r2SCAN gives orthorhombic AgCu2I2Br2 (Cmm2) (1 + 1 superlattice) a volume of 30 Å³/atom.
SevenNet-0 (machine-learned potential) gives orthorhombic Ta3Ti3WIr5 (Cmm2) (1 + 1 superlattice) (remark: doubtful: it relaxed to a cell whose proportions differ from the given one's by over 8%) a volume of 16 Å³/atom.
MS2 gives RhAl4 (I4/m) (remark: doubtful: the average over energy may be far from the value at the Fermi level itself, and can even change the other way) a density of states within about 0.4 eV of the Fermi level of 0.364 states/eV per atom.
HISS predicts that rhombohedral Ta4Nb2Mo3W3 (R-3m) (1 + 1 superlattice) has a calculated band gap of 0.0 eV.